r2SCAN with HSE06 band edges run on AlHg2CuS4 (I-4), point defect V_S, under the most favorable growth conditions for the defect (remark: further charges may be stable) finished: ΔE_f(q = +2) with the Fermi energy at the VBM = 0.62 eV, ΔE_f(q = 0) with the Fermi energy at the VBM = 1.55 eV, ΔE_f(q = -1) with the Fermi energy at the VBM = 3.01 eV, ΔE_f(q = -2) with the Fermi energy at the VBM = 4.39 eV